First-principles data

According to r²SCAN, Bi7Zn16AlV8O48 (space group P1) has an enthalpy of formation of -2.0 eV atom⁻¹. According to r2SCAN+D4, MoAs2O7 (space group P21/c) has an enthalpy of formation of -1.6 eV atom⁻¹. At the r2SCAN+rVV10 level, TeSe6Cl2 (space group C2/c) shows an enthalpy of formation of -0.2 eV atom⁻¹. According to r²SCAN, FeRh6Ga5 (space group Cmmm) has an enthalpy of formation of -0.7 eV atom⁻¹. At the HSEsol level, Li17RhTa18O36 (space group P-3m1) shows an enthalpy of formation of -2.5 eV atom⁻¹. At the r2SCAN+rVV10 level, Pt2CdSb (space group Pbcm) shows an enthalpy of formation of -0.4 eV atom⁻¹. At the r2SCAN+rVV10 level, Cu2MnTe2 (space group F-43m) shows an enthalpy of formation of -0.2 eV atom⁻¹. According to r²SCAN, Ba3Ga2O6 (space group I4/mmm) has an enthalpy of formation of -2.5 eV atom⁻¹. According to r2SCAN+rVV10, AgV2S4 (space group P3m1) has an enthalpy of formation of -0.9 eV atom⁻¹. According to r2SCAN+U, orthorhombic Cr2Mo3O12 (space group Pbcn) has an enthalpy of formation of -2.1 eV atom⁻¹. According to r²SCAN, Bi4Ti3O12 (space group Cc) has an enthalpy of formation of -2.3 eV atom⁻¹. At the PBEsol level, ZrB (space group R-3m) shows an enthalpy of formation of -0.8 eV atom⁻¹. At the r²SCAN level, ordered Y2Hf1.875Zr0.125O7 (space group R-3m) shows an enthalpy of formation of -3.8 eV atom⁻¹. According to r²SCAN, La4TaN5 (space group I4) has an enthalpy of formation of -1.5 eV atom⁻¹. According to r2SCAN+rVV10, Cu8Sn (space group I4/mmm) has an enthalpy of formation of 0.0 eV atom⁻¹. At the r²SCAN level, ReIr (space group P-6m2) shows an enthalpy of formation of -0.2 eV atom⁻¹. At the HSE06 level, Ag2MgSiO4 (space group I-4) shows an enthalpy of formation of -1.8 eV atom⁻¹. According to r2SCAN+rVV10, NiIn8As7S32 (space group C2) has an enthalpy of formation of -0.3 eV atom⁻¹. According to r²SCAN, UNiCuSi2 (space group I-4m2) has an enthalpy of formation of -0.5 eV atom⁻¹. At the r²SCAN level, Ti3Os2 (space group P4/mmm) shows an enthalpy of formation of -0.6 eV atom⁻¹. At the r²SCAN level, LaCuOTe (space group P4/nmm) shows an enthalpy of formation of -2.1 eV atom⁻¹. According to r²SCAN, La2MgMoO6 (space group P-1) has an enthalpy of formation of -3.1 eV atom⁻¹. At the r²SCAN level, TbTiSi (space group P4/nmm) shows an enthalpy of formation of -0.7 eV atom⁻¹. According to r²SCAN, Sr3Al3Si2 (space group Cmcm) has an enthalpy of formation of -0.4 eV atom⁻¹. According to HSE06, CaTa2O4 (space group Pbcm) has an enthalpy of formation of -2.8 eV atom⁻¹. According to r2SCAN+U, NiB2O4 (space group C2/c) has an enthalpy of formation of -2.3 eV atom⁻¹. At the PBEsol level, Al2Ge2O7 (space group C2/c) shows an enthalpy of formation of -2.3 eV atom⁻¹. According to r²SCAN, Ti2V2C3 (space group C2/m) has an enthalpy of formation of -0.8 eV atom⁻¹. At the r²SCAN level, Sc3Al (space group P63/mmc) shows an enthalpy of formation of -0.3 eV atom⁻¹. At the r2SCAN+rVV10 level, ordered MoTe1.5Se0.5 (space group P63/mmc) shows an enthalpy of formation of -0.4 eV atom⁻¹. According to HSE06+D3, Pb18TiSiO22 (space group I4) has an enthalpy of formation of -1.3 eV atom⁻¹. According to r²SCAN, Ba3Ga3N5 (space group C2/c) has an enthalpy of formation of -0.7 eV atom⁻¹.